Computed values

Calculations on the Zn-decorated Σ3(111)/[1-10] coherent twin GB in fcc-Cu (occupying Cu lattice sites, 6.02 solutes per nm²) with r2SCAN (remark: the solute's site lies off the boundary plane) yield a nearest-neighbour Zn–Cu spacing (minimum) of 2.53 Å, a net atomic charge of the Zn solute from Bader analysis of 0.23 e and a normal expansion relative to the clean grain boundary of 0.05 Å.